r2SCAN meta-GGA predicts that HfNiGe [P6₃mc, hexagonal] has a formation energy per atom of -0.77 eV/atom.
PBEsol+DMFT at 600 K, paramagnetic gives Sr₂Mn₂O₅ [Pbam, orthorhombic] (double counting: following, kelvin: 600) a paramagnetic DFT+DMFT gap of 1.3 eV, a largest dynamically screened local magnetic moment along a single axis in the paramagnetic phase (DMFT) of 3.9 μB and a largest equal-time local moment along one axis in DMFT of 3.95 μB.
r2SCAN meta-GGA gives MnOs₂B₂ [P4/mbm, tetragonal] a highest magnetic moment on any atom of 3.42 μB, a net magnetization of 0.00 T, a magnitude of the spin polarisation P at the Fermi energy of 0.0 % and an energy of the lowest non-ferromagnetic order relative to the ferromagnetic state of -132 meV per magnetic atom.
r2SCAN+rVV10 predicts that Zr2Se3I [P21/m] has an atomic volume of 27.5 Å³/atom.
PET-OMat, anharmonic (SCPH), static frequency at 300 K, on a structure that the potential relaxed and DFT didn't predicts that KCu₃O₄ [P4/mmm, tetragonal] (temperature: 300) has a static-limit frequency of the softest q = 0 optical phonon at 300 K from SCPH with a machine-learned force field of 91 cm^-1.
HSE06 hybrid DFT predicts that CaBe₄CdAs₄ [P3̄m1, trigonal] has an atomic volume of 17.2 Å³/atom.
r2SCAN+rVV10 predicts that Na₃LaI₃Br₃ [P2₁/c, monoclinic] has a formation energy per atom of -1.75 eV/atom.
DFT (PBE) gives Mn2CoGa [P4/mmm] an atomic volume of 12.9 Å³/atom.